Relaxed structures from a DFT study of these cases:
- the reaction Cu(PMe3)* + PMe3(g) → Cu(PMe3)2* at a top Cu atom (originally bonded to 3 I) on CuI(110)
- the reaction Cu(PMe3)2* + I* → Cu vacancy + CuI(PMe3)2(g) at a top Cu atom (originally bonded to 3 I) on CuI(110)
- the reaction Cu* + I* → Cu vacancy + CuI(g) at a top Cu atom (originally bonded to 3 I) on CuI(110)
- the reaction Cu* + I* + 2 PMe3(g) → Cu vacancy + CuI(PMe3)2(g) at a top Cu atom (originally bonded to 3 I) on CuI(110)
- the vacancy left by removing a top Cu atom (originally bonded to 3 I) and 1 I on CuI(110)
- the etch reaction CuI(s) + 2 PMe3(g) → CuI(PMe3)2(g) of bulk CuI (F-43m)
- a top Cu atom (originally bonded to 3 I) carrying 1 PMe3 on CuI(110)
- a top Cu atom (originally bonded to 3 I) carrying 2 PMe3 on CuI(110)

They can include metastable forms and reference structures, such as a clean host or a free molecule. Learned potentials proposed many of the starting structures, and made any amorphous part.

A slab (C6Cu24H18I24P2), relaxed in r2SCAN+rVV10 with the first 12 atoms held:
74
Lattice="12.6817 0 0 4.2272 11.9565 0 0 0 27.5" pbc="T T F"
I 4.222 1.536 6
I 8.449 1.537 6.001
I 12.676 1.537 6
I 4.218 7.516 6.001
I 8.446 7.517 6
I 12.673 7.516 6.001
Cu 2.108 2.527 6.968
Cu 6.334 2.529 6.967
Cu 10.562 2.529 6.968
Cu 6.331 8.509 6.967
Cu 10.558 8.508 6.967
Cu 14.785 8.508 6.967
Cu 8.383 0.266 8.233
Cu 12.71 0.25 8.232
Cu 4.28 6.2 8.216
Cu 12.657 6.192 8.197
I 14.775 10.688 8.222
Cu 4.223 0.33 8.258
I 6.385 4.648 8.32
I 10.546 4.647 8.335
I 2.125 4.67 8.284
Cu 8.474 6.309 8.269
I 6.341 10.611 8.369
I 10.543 10.611 8.374
Cu 14.812 9.004 10.163
I 8.373 1.708 10.39
I 12.782 1.721 10.364
Cu 10.574 3.115 10.44
Cu 2.393 3.296 10.442
I 4.257 7.566 10.4
I 12.644 7.608 10.377
I 8.412 7.745 10.416
I 4.23 1.516 10.527
Cu 6 3.357 10.524
Cu 10.588 9.228 10.584
Cu 6.187 9.42 10.651
Cu 4.133 5.087 11.265
Cu 4.648 11.48 11.573
Cu 12.641 5.489 11.745
Cu 8.377 5.65 11.79
Cu 12.741 11.582 11.837
I 14.995 10.528 12.3
I 10.478 4.529 12.628
I 2.059 4.505 12.706
I 6.247 4.686 12.714
I 10.61 10.595 12.76
I 6.428 10.436 12.945
H 8.126 2.183 13.556
H 11.906 7.275 13.633
H 14.825 7.587 13.768
H 10.923 1.454 13.889
Cu 12.929 10.624 14.201
C 7.977 2.005 14.622
C 11.909 7.405 14.718
H 6.928 1.743 14.766
C 14.733 7.788 14.836
C 10.72 1.295 14.95
H 10.918 7.759 15.005
H 15.569 8.425 15.127
P 9.037 0.628 15.15
H 8.204 2.925 15.167
H 12.111 6.442 15.191
P 13.161 8.648 15.156
H 11.45 0.577 15.327
H 14.783 6.842 15.379
H 10.831 2.245 15.476
C 8.822 0.644 16.966
C 13.086 8.654 16.983
H 7.808 0.331 17.215
H 12.15 9.106 17.312
H 8.997 1.643 17.373
H 13.155 7.639 17.383
H 13.911 9.247 17.378
H 13.747 11.9 17.425

A slab (C6Cu24H18I24P2), relaxed in r2SCAN+rVV10 with the first 12 atoms held:
74
Lattice="12.6817 0 0 4.2272 11.9565 0 0 0 27.5" pbc="T T F"
I 4.222 1.536 6
I 8.449 1.537 6.001
I 12.676 1.537 6
I 4.218 7.516 6.001
I 8.446 7.517 6
I 12.673 7.516 6.001
Cu 2.108 2.527 6.968
Cu 6.334 2.529 6.967
Cu 10.562 2.529 6.968
Cu 6.331 8.509 6.967
Cu 10.558 8.508 6.967
Cu 14.785 8.508 6.967
Cu 4.262 0.294 8.237
Cu 8.465 0.253 8.228
Cu 4.182 6.197 8.221
Cu 8.468 6.24 8.23
Cu 12.638 6.268 8.244
Cu 12.705 0.292 8.262
I 2.067 4.65 8.317
I 10.555 4.643 8.337
I 6.339 4.675 8.28
I 14.819 10.639 8.336
I 6.356 10.659 8.255
I 10.58 10.612 8.384
Cu 6.385 9.011 10.248
I 8.331 1.666 10.401
I 12.675 1.76 10.39
Cu 6.055 3.278 10.437
I 4.235 7.562 10.408
I 8.597 7.671 10.379
I 12.728 7.686 10.409
I 4.198 1.529 10.485
Cu 10.439 3.213 10.496
Cu 2.39 3.341 10.519
Cu 14.919 9.258 10.519
Cu 10.728 9.403 10.672
Cu 4.3 5.056 11.255
Cu 8.648 5.427 11.56
Cu 16.658 11.536 11.643
Cu 12.407 11.455 11.725
Cu 12.755 5.612 11.823
I 6.192 10.519 12.355
I 6.475 4.627 12.604
I 10.686 4.495 12.727
I 2.214 4.645 12.734
I 14.605 10.574 12.705
I 10.425 10.471 12.957
H 4.541 2.025 13.456
H 8.866 7.193 13.608
H 1.711 1.488 13.91
H 6.01 7.658 14.001
Cu 7.98 10.593 14.35
C 4.692 1.938 14.532
H 5.731 1.648 14.697
C 8.985 7.314 14.686
H 10.015 7.62 14.871
C 1.927 1.39 14.975
H 4.503 2.908 14.998
C 6.209 7.805 15.064
P 3.581 0.658 15.184
H 8.79 6.354 15.172
P 7.837 8.598 15.263
H 1.175 0.73 15.412
H 1.868 2.376 15.44
H 5.43 8.456 15.462
H 6.179 6.839 15.572
C 3.845 0.785 16.989
C 8.078 8.558 17.075
H 4.843 0.422 17.237
H 3.744 1.817 17.331
H 9.067 8.948 17.319
H 3.116 0.163 17.509
H 7.988 7.542 17.465
H 7.333 9.193 17.556

A slab (C6Cu24H18I24P2), relaxed in r2SCAN+rVV10 with the first 12 atoms held:
74
Lattice="12.6817 0 0 4.2272 11.9565 0 0 0 27.5" pbc="T T F"
I 4.222 1.536 6
I 8.449 1.537 6.001
I 12.676 1.537 6
I 4.218 7.516 6.001
I 8.446 7.517 6
I 12.673 7.516 6.001
Cu 2.108 2.527 6.968
Cu 6.334 2.529 6.967
Cu 10.562 2.529 6.968
Cu 6.331 8.509 6.967
Cu 10.558 8.508 6.967
Cu 14.785 8.508 6.967
Cu 4.277 0.299 8.238
Cu 8.478 0.256 8.231
Cu 4.201 6.195 8.221
Cu 8.483 6.24 8.226
Cu 12.653 6.262 8.241
Cu 12.721 0.287 8.256
I 2.08 4.65 8.317
I 10.566 4.642 8.337
I 6.353 4.672 8.285
I 14.828 10.64 8.335
I 6.369 10.657 8.26
I 10.591 10.612 8.383
Cu 6.386 9.016 10.259
I 8.344 1.668 10.403
I 12.699 1.754 10.387
Cu 6.066 3.282 10.446
I 4.239 7.562 10.406
I 8.6 7.674 10.375
I 12.725 7.679 10.408
I 4.21 1.529 10.489
Cu 10.467 3.192 10.482
Cu 2.402 3.341 10.519
Cu 14.904 9.236 10.505
Cu 10.73 9.404 10.669
Cu 4.304 5.055 11.25
Cu 8.638 5.464 11.603
Cu 12.428 11.454 11.723
Cu 16.688 11.555 11.674
Cu 12.754 5.603 11.822
I 6.207 10.505 12.376
I 6.471 4.63 12.615
I 10.682 4.486 12.715
I 2.217 4.648 12.733
I 14.627 10.566 12.692
I 10.443 10.475 12.955
H 4.572 2.021 13.465
H 8.894 7.189 13.617
H 1.742 1.49 13.898
H 6.04 7.654 14.032
Cu 8.007 10.59 14.359
C 4.714 1.937 14.544
H 5.751 1.649 14.719
C 9.025 7.315 14.694
H 10.055 7.629 14.864
C 1.945 1.388 14.965
H 4.519 2.908 15.006
C 6.25 7.798 15.093
P 3.599 0.657 15.189
H 8.843 6.357 15.187
P 7.877 8.596 15.278
H 1.19 0.725 15.39
H 1.88 2.372 15.433
H 5.473 8.447 15.5
H 6.226 6.83 15.599
C 3.848 0.791 16.995
C 8.134 8.557 17.088
H 4.85 0.444 17.25
H 3.729 1.822 17.334
H 9.128 8.94 17.322
H 3.126 0.159 17.513
H 8.041 7.541 17.479
H 7.398 9.196 17.577

A molecule (C6CuH18IP2), relaxed in r2SCAN+rVV10:
28
C6CuH18IP2
Cu -0.413 0.093 -0.491
I -2.026 0.465 -2.399
P -1.449 -1.1 1.011
C -2.983 -0.298 1.584
C -2.062 -2.676 0.331
C -0.67 -1.625 2.581
H -3.558 -0.961 2.234
H -3.576 -0.028 0.71
H -2.741 0.616 2.127
H -2.69 -3.202 1.053
H -1.22 -3.312 0.056
H -2.634 -2.46 -0.572
H 0.216 -2.222 2.364
H -0.356 -0.746 3.143
H -1.357 -2.214 3.192
P 1.449 1.099 -1.012
C 2.129 0.499 -2.594
C 1.199 2.875 -1.341
C 2.921 1.103 0.073
H 2.984 1.101 -2.911
H 1.341 0.547 -3.346
H 2.44 -0.541 -2.491
H 2.108 3.337 -1.732
H 0.904 3.382 -0.422
H 0.389 2.978 -2.064
H 2.664 1.552 1.032
H 3.241 0.077 0.255
H 3.747 1.661 -0.374
